DFT results

* bilayer of a-Hf<sub>0.5</sub>Zr<sub>0.5</sub>O<sub>2</sub> on top of a-SiO<sub>2</sub>, Zr atom (bonded to 1 H at 1.94 Å and 6 O at 2.13 to 2.67 Å; bonded to the added H; 5.5 Å into the amorphous Hf0.5Zr0.5O2 from the interface) at interstitial H (charge -2; spin moment 1 μB; 4.5 Å into the amorphous Hf0.5Zr0.5O2 from the interface) in a stack: r2SCAN ΔSCF on HSE06 geometries (remark: atoms' shifts narrowly missed their lab check; one small model of the interface; the mean of any spin-split line; includes a wider rearrangement of the stack) XPS binding-energy shift of Zr 3d from the same atom's defect-free value -1.66 eV